When hexagonal Zr6CoIn2 (No. 189) is calculated with DFT (PBEsol), the elastic stiffness constant C33 is 165.5 GPa, the elastic stiffness constant C44 is 43.26 GPa and the Poisson's ratio from the Hill-averaged bulk and shear moduli is 0.319.